When Sr2NiWO6 (P4/mbm) is calculated with LDA (remark: doubtful: it includes the strain energy of another functional's geometry), the energy relative to the I4/m order is 62.58 meV/atom.